Formula; Symmetry; Theory; Result
Li2HgAl2S5; C2; r²SCAN; "mass per unit volume 3.42 g/cc; E_hull (compound itself excluded from the hull) 32 meV per atom; cohesive energy Ec 3.75 eV/atom"
Ba7Cu2Bi; P3m1; r2SCAN+rVV10; "mass per unit volume 4.19 g/cc; E_hull (compound itself excluded from the hull) 100 meV per atom; cohesive energy Ec 2.85 eV/atom; N(EF) 0.49 per eV per atom"
RbHf2S4; P21/m; r²SCAN; "mass per unit volume 5.11 g/cc; E_hull (compound itself excluded from the hull) -32 meV per atom; cohesive energy Ec 5.45 eV/atom; N(EF) 0.32 per eV per atom"
Ho2MgRu2Si3; Cmcm; r²SCAN; "mass per unit volume 7.35 g/cc; E_hull (compound itself excluded from the hull) 95 meV per atom; N(EF) 0.59 per eV per atom"